{"formula": "Sm₃MnFe₂O₉", "sg": "#1", "xc": "DFT (r2SCAN)", "formation energy [eV per atom]": -2.83}
{"formula": "Cs₃Ag₂O₄", "sg": "#63", "xc": "r2SCAN+rVV10", "formation energy [eV per atom]": -0.95}
{"formula": "LiIn₅Se₈", "sg": "#111", "xc": "DFT (r2SCAN)", "shear modulus [GPa]": 15, "Young's modulus [GPa]": 38}
{"formula": "Cu₄SiAs₂P₆", "sg": "#2", "xc": "hybrid DFT (HSE06)", "formation energy [eV per atom]": -0.15}
{"formula": "NiVO₃", "sg": "#2", "xc": "r2SCAN+U", "computed band gap [eV]": 1.23}
{"formula": "KLi₆AsSe₂", "sg": "#166", "xc": "the RPA on the volume (on PBEsol's orbitals)", "volume by the RPA [Å³ per atom]": 18.02}
{"formula": "Ba2LaNbO6", "sg": "P21/c", "xc": "hybrid DFT (HSE06)", "computed least direct gap [eV]": 4.68}
{"formula": "Cs₂PbHgF₆", "sg": "#225", "xc": "evGW0", "computed band gap [eV]": 4.40}
{"formula": "K₅Ni₂O₆", "sg": "#5", "xc": "DFT (r2SCAN)", "volume [Å³ per atom]": 19.0}
{"formula": "HoBS3", "sg": "P63/m", "xc": "hybrid DFT (HSE06)", "remark": "4f levels left out", "computed band gap [eV]": 2.84}
{"formula": "O3-lithium cobaltate", "xc": "DFT (r2SCAN)", "density [g/cm³]": 5.12, "energy above competing phases [meV/atom]": -56, "cohesive energy [eV/atom]": 4.75, "lab value": "density 5.01 g/cm³ (298 K)"}
{"formula": "SrAu2", "sg": "Fd-3m", "xc": "DFT (r2SCAN)", "shear modulus [GPa]": 5, "Young's modulus [GPa]": 14}
{"formula": "La₂Ni₂O₅", "sg": "#15", "xc": "r2SCAN+U", "volume [Å³ per atom]": 12.7}
{"formula": "Ti4CuP3", "sg": "P-31m", "xc": "DFT-PBEsol", "volume [Å³ per atom]": 13.8}
{"formula": "Y5Mn2O12", "sg": "C2/m", "xc": "DFT-PBE", "computed band gap [eV]": 0.00}
{"formula": "U5N4S", "sg": "P63/mmc", "xc": "DFT (r2SCAN)", "density [g/cm³]": 13.30, "energy above competing phases [meV/atom]": 62, "cohesive energy [eV/atom]": 6.45, "states at Fermi level [per eV per atom]": 0.71}
{"formula": "Na₂CoH₅", "sg": "#123", "xc": "DFT (r2SCAN)", "electronic permittivity by r2SCAN": 3.33}
{"formula": "UON", "sg": "#129", "xc": "hybrid DFT (HSE06)", "computed least direct gap [eV]": 1.43}
{"formula": "Mn₂CrO₄", "sg": "#227", "xc": "r2SCAN+U", "largest atomic moment [μB]": 4.17, "magnetisation [T]": 0.30, "lead of parallel spins over the best other order [meV per magnetic atom]": -23, "lab value": "Mn2CrO4 (spinel): saturation moment per atom 0.154 μB"}
{"formula": "TiMo₈Pt", "sg": "#99", "xc": "DFT-PBE", "computed band gap [eV]": 0.00}
{"formula": "SrZnPF", "sg": "#129", "xc": "DFT (r2SCAN)", "density [g/cm³]": 4.64, "energy above competing phases [meV/atom]": -8, "cohesive energy [eV/atom]": 4.00}
{"formula": "spinel cadmium selenochromite", "xc": "DFT-PBE", "density [g/cm³]": 5.53, "energy above competing phases [meV/atom]": -7, "cohesive energy [eV/atom]": 3.35, "lab value": "density 5.702 g/cm³ (spinel, X-ray density)"}
{"formula": "AlPO4", "sg": "I-4", "xc": "hybrid DFT (HSE06)", "computed band gap [eV]": 7.66, "lab value": "AlPO4 (phase not stated): optical gap 8.1 eV"}
{"formula": "K₂Si₄S₉", "sg": "#1", "xc": "hybrid DFT (HSE06)", "computed band gap [eV]": 3.60}